First-principles data

Within r²SCAN, Na2MgSnS4 (space group I-4, #82) is found to have a density of 2.57 g/cm³, an energy above competing phases of 31 meV/atom and a cohesive energy of 3.53 eV/atom. Within r²SCAN, the SmPtGa(100) surface (space group Pnma, #62) is found to have a surface energy of 1.3 J/m2.